Simulation summary

Calculations on a Zn atom (bonded to 5 O at 1.86 to 2.47 Å) in amorphous InGaZnO4 of low density (5.53 g/cm³) (defect-free, quenched sample 3) with r2SCAN with semicore states (remark: such values missed their lab check; a learned potential made the glass) yield a ⁶⁷Zn quadrupole coupling constant (C_Q) of -39.5 MHz.